Calculated properties

r²SCAN+rVV10 on rev-vdW-DF2 geometries predicts that an ordered monolayer of the phosphonic acid C7H9O3P (R-PO(OH)2 → RPO3H* + ½ H2, R = benzyl) on bare Al(111) (3.63 molecules per nm², 1 per cell) (remark: not checked against measurements) has a work function of the surface without the monolayer of 4.17 eV.

HSE predicts that the fluorine–vacancy complex (F<sub>O</sub>–V<sub>Hf</sub>) in zircon-type hafnium silicate (charge 0, spin 1/2, about C1 symmetry, nucleus: Hf with 8 O at 2.11 to 2.27 Å, 4.17 Å from the atom with the most spin) (remark: this charge is never the stable one; the isotropic part lacks core polarization) has an isotropic hyperfine coupling constant of ¹⁷⁷Hf of -1.34 MHz and a ¹⁷⁷Hf anisotropic hyperfine parameter b (A∥ = a + 2b) of 0.14 MHz.

CCSD(T)//ωB97X-D3(BJ) predicts that the gas-phase dissociative ionization e⁻ + Ni(CO)(PMe3) → Ni(CO) + PMe3⁺ + 2 e⁻ (remark: not checked against measurements; some of this molecule's thresholds have a large triples correction) has a thermochemical threshold E<sub>th</sub>(0 K) of 9.89 eV.

r²SCAN predicts that zirconium at the barium position (Zr<sub>Ba</sub>) in rhombohedral BTO has a net atomic charge of Zr from Bader analysis, defect charge state +2 of 2.60 e.

r²SCAN gives Nb on Li's site in ferroelectric LiTaO3 in R3c (remark: this charge state isn't settled) a nearest-neighbour Nb–O distance, charge state +2 of 1.95 Å, a displacement of Nb from the lattice site in charge state +2 of 0.31 Å, a nearest-neighbour Nb–O distance, charge state +1 of 2.08 Å, a displacement of Nb from the lattice site in charge state +1 of 0.34 Å, a nearest-neighbour Nb–O distance, charge state 0 of 2.18 Å and a displacement of Nb from the lattice site in charge state 0 of 0.37 Å.

PBEsol ΔSCF on r²SCAN+rVV10 geometries gives a Cl atom (in Cl2H3N2Si; bonded to Si; one of 2 alike) of the adsorbed product of the step N-SiCl3* + N2H4 → N-SiCl2(NHNH2)* + HCl (earlier: SiCl4 binds at N-H and loses Cl as HCl) on β-Si<sub>3</sub>N<sub>4</sub> (0001) facet functionalized with NH<sub>2</sub> at 6.0/nm² and NH at 6.0/nm² (surface coverage 0.67 nm⁻²) (remark: not checked against measurements; the product may have lower forms) a Cl 2p3/2 BE shift (reference: Cl attached to Si in SiCl<sub>4</sub> vapor) of -2.52 eV.

r²SCAN+rVV10 predicts that RP-structured Sr<sub>5</sub>Hf<sub>4</sub>O<sub>13</sub> (SG Cmc21, stress = 0, ideal RP axes a ≤ b) (remark: not checked against measurements) has an average Hf polar off-centering along a of 0.006 Å, a mean polar displacement Δ_Hf along b of 0.006 Å, a site-averaged Hf polar displacement δ<sub>c</sub> of 0.000 Å and a P<sub>ion</sub> (formal charges) of 2.3 μC/cm².

LAK on r²SCAN geometries predicts that a Ga atom (bonded to 3 O and 1 H; to 4 O without the defect; 1.77 Å from the defect) at an O vacancy holding one H (charge +1; as H on metal; the missing O was bonded to 3 Ga; nearest metals Ga at 1.8 Å, Ga at 2.0 Å, Ga at 2.5 Å, Ga at 3.4 Å and In at 3.6 Å) in amorphous InGaZnO_x (In/Ga/Zn molar ratio 1/4/1) (remark: such values missed their lab check; a learned potential made the glass) has a ⁷¹Ga quadrupole coupling constant (C_Q) of 27.1 MHz.

r²SCAN predicts that scandium and molybdenum co-doped o-Hf<sub>0.5</sub>Zr<sub>0.5</sub>O<sub>2</sub> (Pbcn), dopant contents 12.5% Sc and 6.25% Mo of cation sites (cell and ions relaxed to zero stress, single Hf<sub>13</sub>Zr<sub>13</sub>Sc<sub>4</sub>Mo<sub>2</sub>O<sub>64</sub> SQS cell) (remark: not checked against measurements) has an E − E_Pca2_1 of 14.5 meV per formula unit.

RPBE//rev-vdW-DF2 predicts that the reaction HfCp2N* → HfCp2* + N* on Hf/N-terminated HfN(100) (remark: this method puts whole depositions too far uphill; an adsorbate's ring lies on the surface, and has nearly left its metal) has a Δ<sub>r</sub>E for separately adsorbed species of 2.10 eV.

r²SCAN on HSE06 geometries gives a native silicon interstitial (Si<sub>i</sub>) in 3C-silicon carbide in F-43m (3C polytype, charge +2, spin 1, about C3v symmetry, nucleus: C with 4 Si at 1.88 to 1.89 Å, 5.67 Å from the atom with the most spin, mean of 9 alike) (remark: the ground state is unsure; the cell is far too small for this state) a ∫(ρ↑ − ρ↓) dV over the atom's Voronoi cell of 0.004 electrons.

RPBE on rescaled r²SCAN geometries predicts that a single C atom inserted into amorphous Ti<sub>42</sub>C<sub>17</sub>N<sub>41</sub> (averaged over supercells, no ZPE correction) (remark: not checked against measurements; an unconverged hop may be higher; the glass itself settled at a saddle, which makes this unsure; one hop may have a higher saddle; exchange with the host's own atoms wasn't searched, and may be easier; for H in metallic glasses such barriers are mostly above the measured ones; a learned potential made the glass) has an activation energy for carbon permeation per atom, relative to diamond of 3.12 eV.

r²SCAN with semicore states gives an O atom (bonded to 1 In and 2 Ga at 1.82 to 2.11 Å) (the lower in coupling of 2 such) in a-InGaO (In:Ga = 1:1) (non-defective cell, melt-quench realization 7) (remark: such values missed their lab check; a learned potential made the glass) an oxygen-17 quadrupolar coupling C_Q of 5.06 MHz.

r²SCAN+rVV10 gives a C atom (in a molecule with no bond to the surface; bonded to 3 H and C; one of 3 alike) of intact adsorbed (3-aminopropyl)triethoxysilane on α-cristobalite SiO2(101) with 2.4 OSiMe3 and 2.4 OH per nm² (coverage 0.61 per nm²) (remark: one of several forms of this termination) a r(C-H) of 1.09 Å, a bond distance R(C–C) of 1.51 Å and a Δz above the uppermost heavy atom of the adsorbate-free surface of 3.1 Å.

optB86b-vdW gives the AbA–BcB stacking of bilayer MoSSe with its Se-Mo-S sheets in Se-to-Se contact (in-plane lattice strained +4% along both axes, site letters run upward, cations lowercase and anions uppercase) (remark: not checked against measurements) an electrostatic potential difference (vacuum above minus vacuum below) of -53.8 mV, a rigid-layer shear (C) mode frequency of 19.8 cm⁻¹, a rigid-layer breathing mode frequency of 32.4 cm⁻¹, an E<sub>VB</sub>(K) − E_(VB−1)(K) of 61 meV and a difference in mean electrostatic potential at the atomic sites (upper layer minus lower) of -51.6 mV.

r²SCAN predicts that a Si dangling bond (backed by three C) with added NH2 near the interface of SiO2 on the polar faces of 4H-SiC (model 3) (0.7 Å inside 4H-SiC from interface 1, SiO<sub>2</sub>/4H-SiC on the (0001) Si face) (remark: one site in one model; the site was built around H, so may be tight; a lower structure may be missing; its depth differs with its charge; not checked against measurements) has a NH<sub>2</sub>-radical binding energy (bound if >0), q = 0 before and after binding of 4.48 eV, a binding energy (positive if bound) relative to a free NH2 radical (Fermi level at the VBM of 4H-SiC) of 3.41 eV, a binding energy (positive if bound) relative to a free NH2 radical (Fermi level at mid-gap of 4H-SiC) of 4.48 eV and a binding energy (positive if bound) relative to a free NH2 radical (Fermi level at the CBM of 4H-SiC) of 4.32 eV.

HSE06 on r²SCAN+rVV10 geometries gives wurtzite Al0.75Sc0.25N with Mg on 2.08% of the cation sites and Si on 2.08% of the cation sites (stress-free, one quasi-random Al34Sc12SiMgN48 cell, uniform polarization reversal through the layered hexagonal structure) (remark: not checked against measurements) an energy barrier to polarisation reversal, ΔE<sub>b</sub> of 119.9 meV per formula unit.

rev-vdW-DF2 predicts that the band of the rock of CH3 bonded to two Rh (the lower in wavenumber of 2 such; one mode per cell) at the reacting site after the step AlMe3 → AlMe2* + Me* on bare Rh(111) (1.0 nm² cell) (remark: not checked against measurements; the product may have lower forms) has an I<sub>IR</sub> per cell (E ⊥ surface) of 4.1 km/mol.

r²SCAN+rVV10 predicts that one chlorine atom on suspended defect-free monolayer 1H-MoS<sub>2</sub> (at its landing spot on the sheet) has a highest harmonic wavenumber of the guest with the sheet frozen of 165 cm⁻¹.

RPBE//rev-vdW-DF2 gives the reaction Ru(cymene)(chd)* → Ru(chd)* + cymene* on Ru(0001) precovered with 3.8 NH per nm² (1.59 nm² cell, chd: 1,3-cyclohexadiene, cymene: p-cymene) (remark: any barrier to entering the layer is left out; DFT didn't follow the whole path; the saddle is mainly another motion than the bond's breaking) an E<sub>a</sub>,app (from the gas-phase reactant) of 2.92 eV.

HSE predicts that a single silicon vacancy near the boundary between SiO<sub>2</sub> and (110) Si<sub>0.75</sub>Ge<sub>0.25</sub> epitaxially strained to Si (at a depth of 6.5 Å in the Si<sub>0.75</sub>Ge<sub>0.25</sub> from interface 2, with 2 Ge + 2 Si as nearest neighbors) (remark: one site in one model; one charge is only metastable; this method missed its lab check) has a thermodynamic charge-state transition energy (+2/+1) from the valence band top of Si<sub>0.75</sub>Ge<sub>0.25</sub> of -0.36 eV, a distance below the Si<sub>0.75</sub>Ge<sub>0.25</sub> CBM of the Fermi level at which charge states +2 and +1 have equal formation energy of 1.26 eV, a +2/+1 trap level above the valence band edge of amorphous SiO<sub>2</sub> of 3.49 eV, a (+2/+1) charge transition level below the CBM of amorphous SiO<sub>2</sub> of 3.98 eV, a thermodynamic charge-state transition energy (+1/0) from the valence band top of Si<sub>0.75</sub>Ge<sub>0.25</sub> of -0.26 eV and a distance below the Si<sub>0.75</sub>Ge<sub>0.25</sub> CBM of the Fermi level at which charge states +1 and 0 have equal formation energy of 1.16 eV.

r²SCAN predicts that germanium at the silicon position (Ge<sub>Si</sub>) in sinoite (disilicon dinitride oxide) (spin magnetic moments of 1 and 0 μB in charge states -1 and -2, respectively) (remark: one charge is never the lowest (negative U); it has rearranged away from the named sites; the same atoms are lower as another defect; such energies were too low in their lab check) has a vertical defect-to-conduction-band transition energy, initial charge -2 of 3.54 eV and a vertical luminescence energy for valence-band hole capture, initial defect charge -2 of 2.08 eV.

GGA-PBEsol gives a (110)-stacked superlattice of perovskite-structured SrTiO<sub>3</sub> and SrZrO<sub>3</sub> ((2,2) stacking, σ = 0, Pc, pseudocubic setting, a ≤ b) (remark: not checked against measurements; the cell is polar, so this may be a frozen ferroelectric's response; omits the quantum motion that keeps real SrTiO3 non-polar) a P<sub>ion</sub> (formal charges) of 13.2 μC/cm².

HSE gives Ca on Sn's site in rutile SnO2 in P42/mnm (charge 0, spin 1, about C2v symmetry, nucleus: Sn with 6 O at 2.06 to 2.07 Å, 3.63 Å from the atom with the most spin, mean of 2 alike) (remark: the isotropic part lacks core polarization) an a<sub>iso</sub>(¹¹⁹Sn) of 5.94 MHz and an axial component b of the tin-119 hyperfine tensor (A∥ = A<sub>iso</sub> + 2b) of -0.25 MHz.

HSE06 on r²SCAN geometries gives an H atom (of a hydroxyl; nearest O at 0.972 and 2.18 Å; its O has Ga at 1.88 Å (which has 5 O), Zn at 2.01 Å (5 O)) at interstitial H (charge -1; as a hydroxyl; nearest metals Ga at 2.4 Å, Zn at 2.5 Å, Zn at 2.7 Å, Ga at 3.2 Å and Ga at 3.2 Å) in a-GaZnO (Ga:Zn = 2:1) (remark: such values missed their lab check, which had only other elements; a learned potential made the glass; metals trap two of the electrons) a ²H QCC (C_Q) of 0.276 MHz and a η (EFG) of 0.06.

HISS gives a Ga vacancy near the interface of pseudomorphic Al0.5Ga0.5N on GaN(0001) (1.0 Å into the Al0.5Ga0.5N from interface 2, the N face, (000-1), of GaN against Al0.5Ga0.5N, at a site bonded to 4 N) (remark: one site in one model; the same calculation in HSE06 missed its lab check) a thermodynamic charge-state transition energy (0/-1) from the valence band top of GaN of 1.53 eV, a thermodynamic charge-state transition energy (-1/-2) from the valence band top of GaN of 2.14 eV and a thermodynamic charge-state transition energy (-2/-3) from the valence band top of GaN of 2.53 eV.

HSE gives the gold–tin complex (Au<sub>Si</sub>–Sn<sub>Si</sub>) in diamond cubic silicon (spin magnetic moments of 2 and 1 μB in charge states +1 and 0, respectively) (remark: the spin is unsure) a mass-weighted lattice relaxation ΔQ between the +1 and 0 charge states of 2.32 amu^½ Å and a peak atomic displacement for the +1/0 charge-state pair of 0.12 Å.

ωB97X-D3(BJ) gives gaseous Ni(CO)3(py)⁻ (doublet, in loosely held pieces, anion of: tricarbonyl(pyridine)nickel) a smallest Ni–C separation of 1.773 Å and an interatomic distance d(Ni-N) of 6.433 Å.

HSE predicts that palladium at the titanium position (Pd<sub>Ti</sub>) in rutile titanium dioxide in P4<sub>2</sub>/mnm (charge +2, spin 1, about Cs symmetry, nucleus: Ti with 6 O at 1.82 to 2.18 Å, 2.18 Å from the atom with the most spin, mean of 2 alike) (remark: hardly checked against measurements for such a metal; a lower, rearranged state exists) has a ⁴⁷Ti isotropic hyperfine coupling constant of 1.16 MHz and an A<sub>dip</sub>(⁴⁷Ti) (A∥ = A<sub>iso</sub> + 2A_dip) of -0.05 MHz.

r²SCAN predicts that niobium nitride (NbN) in Fm-3m ([210] tensile deformation with full transverse and shear relaxation) (remark: in r2SCAN the structure is unstable, or nearly so, even before it's strained) has a deformation energy ΔE at 6.9% strain in tension of 40.1 meV atom⁻¹ and a deformation energy ΔE at 7.5% strain in tension of 45.1 meV atom⁻¹.

PBEsol ΔSCF on HSE06 geometries predicts that a Hf atom (bonded to 6 O at 2.07 to 2.37 Å; 2.5 Å from the defect's centre; 3.5 Å into the amorphous HfO2 from the interface) at an O vacancy (charge -2; spin moment 2 μB; 5.1 Å into the amorphous HfO2 from the interface) in a stack of amorphous HfO<sub>2</sub>/amorphous Al<sub>2</sub>O<sub>3</sub> heterostructure (remark: atoms' shifts narrowly missed their lab check; one small model of the interface; the mean of any spin-split line; includes a wider rearrangement of the stack; the frozen core made Hf's shifts 21% too large in test molecules) has a Hf 4f core-level shift with respect to the mean binding energy in the interior of a-HfO<sub>2</sub> without the defect of -1.46 eV.

r²SCAN+rVV10 gives the etch step (*Ge)(*GeH)2Ge• + XeF2(g) → (*Ge)(*GeH)2GeF + XeF(g) (the dangling bond taking F from XeF2) on Ge(110) with a monolayer of H (one on each outermost Ge atom) (periodic slab with a lateral area of 1.36 nm²) (remark: not checked against measurements; other bonds change too) an energy of the separated products relative to the separated reactants of -2.34 eV, an energy of the adsorbed products relative to the separated reactants of -4.69 eV and an energy required to desorb the volatile reaction product of 2.35 eV.